Calculated properties

compound	space group	case	method	result
CaMnNH	P21/m	-	DFT-r2SCAN	incompressibility 82 GPa
Sc4Ga4Ti7GeNb4Sb4O48	Cm	-	DFT-r2SCAN	formation energy from the elements -2.73 eV atom⁻¹
calcium gallate (CaGa₂O₄)	Cmcm	-	DFT-HSE06	computed direct gap E_g^dir 4.33 eV; computed E_g (with SOC) 4.33 eV
TiZnAg₂Se₄	I4̄2m	(110) facet	DFT-r2SCAN	surface energy 0.37 J m⁻²
In₈Tl₃AuCs₈	R3̄c	-	DFT-r2SCAN	r2SCAN high-frequency relative permittivity 9.35
lithium monoboride (LiB)	R3̄m	-	r2SCAN+D4	magnetization M 0.00 μ_B/atom
La₈Ge₁₀Si₈O₁₃	P3̄m1	-	DFT-r2SCAN	high-frequency dielectric constant ε_∞ 8.33; lowest optical phonon frequency ω_opt(Γ) 21 cm^-1; max. Gamma-point phonon frequency (incl. LO/TO splitting) 927 cm^-1
BeZnGe₂N₄	I4̄	-	DFT-r2SCAN	magnetization M 0.00 μ_B/atom
Zr2BeSiTe	P-6m2	-	DFT-r2SCAN	magnetization M 0.00 μ_B/atom
NbCo₃Cs₂S₄	C222	-	DFT-r2SCAN	formation energy from the elements -0.84 eV atom⁻¹
WV₂SnSrO₁₁	Cc	-	DFT-r2SCAN	formation energy from the elements -2.51 eV atom⁻¹
CsSi₈H	P2/m	wavelength: 193	DFT-HSE06	refractive index n at 193 nm from the HSE06 band structure 1.25; HSE06 birefringence at 193 nm 0.270
Bi₃PbLi₃Te₇	R3	-	DFT-r2SCAN	mass per unit volume 6.65 g/cm³; decomposition energy ΔE_d (compound minus competing phases) 24 meV per atom; energy of cohesion 2.74 eV atom⁻¹
IrRhSe₃	R3̄	-	QSGW with the vertex	E_g (QSGW with vertex corrections) 0.41 eV; lowest direct QP bandgap (QSGW incl. vertex correction) 0.80 eV
LiSiAsO₅	P1̄	-	DFT-r2SCAN	computed bandgap energy 4.55 eV
Pt2ZnAlGeSi	Pnma	-	DFT-r2SCAN	formation energy from the elements -0.60 eV atom⁻¹